DFT results

Within DFT (r2SCAN), Cu2VO3(PO4) [Cm] (remark: has imaginary modes) is found to have a most imaginary phonon frequency of -49 cm⁻¹, a highest phonon frequency ω_max of 1150 cm⁻¹ and a frequency of the highest longitudinal optical (LO) mode at the Γ point of 1150 cm⁻¹.
Within r2SCAN with spin–orbit coupling, electrons in Li2UO4 [Pnma, No. 62] (remark: The electrons are so heavy that they may hop rather than move in bands, which the calculation assumes) is found to have a maximum power factor per unit relaxation time (PF/τ) at 300 K of 5.3 ×10¹⁰ W/(m K² s), a maximum power factor per unit relaxation time (PF/τ) at 600 K of 3.1 ×10¹⁰ W/(m K² s) and a maximum power factor per unit relaxation time (PF/τ) at 900 K of 2.3 ×10¹⁰ W/(m K² s).